CuSi2P3 [#9]
functional: r2SCAN
mean on site force constant (Cu): 119 N/m
mean on site force constant (Si): 236 N/m
mean on site force constant (P): 220 N/m

alpha-BaSn(PO4)2
functional: r2SCAN
static permittivity: 9.7